Simulation summary

Q: What does HSE06 on r2SCAN geometries give for a Ga atom (bonded to 4 O; 3.55 Å from the defect) at an O vacancy holding one H (charge +1; as H on metal; the missing O was bonded to 2 In, 1 Ga and 1 Zn; nearest metals In at 2.0 Å, Zn at 2.1 Å, Ga at 2.2 Å, In at 2.8 Å and Zn at 3.2 Å) in amorphous InGaZnO4 (remark: such values missed their lab check; a learned potential made the glass; the sign means little, as η is near 1)?
A: The C_Q (e²qQ/h) of ⁷¹Ga is 25.8 MHz.